HgTe (F-43m) was studied in r2SCAN+rVV10, where its quasi-static Q_LSPR (−ε1/ε2) at 350 nm equals 0.00, its reflectance at 350 nm equals 30 % and its polarization contrast in reflectance at 350 nm equals 0 points.